Simulation summary

At the optB88-vdW//rev-vdW-DF2 level, the reaction Ru(CH2CHCHCH)(PhEt)* → Ru(PhEt)* + CH2CHCHCH* on Ru(10-15) (PhEt: ethylbenzene) (remark: this method puts whole depositions too far uphill) shows an energy change of the surface reaction, each species adsorbed on its own of 0.04 eV. At the r²SCAN+rVV10//rev-vdW-DF2 level, HCl* → Cl* + H* on Cl-precovered Mo(110) (8.0 Cl atoms/nm²) (1.12 nm² cell) (remark: not checked against measurements; the layer rearranges into a higher form than its reference, and a lower one may exist) shows an energy change of the surface reaction, each species adsorbed on its own of -1.56 eV.